optB86b-vdW run on tetragonal Y2PoTe (space group P4/mmm, tetragonal) finished: density of states within about 0.4 eV of the Fermi energy = 0.598 states/eV per atom